| formula | symmetry | theory | C33 [GPa] | C44 [GPa] | C66 [GPa] | observed |
|---|---|---|---|---|---|---|
| dolomite (calcium magnesium carbonate) | - | BLYP | 104 | 35.7 | 61.0 | C33 = 113 GPa (dolomite, 298 K), C44 = 39.8 GPa (dolomite) |
| LaB6 | Pm-3m | RPBE | 454 | 84.0 | 84.0 | C44 = 90.1 GPa (single crystal, 300 K, sound velocity) |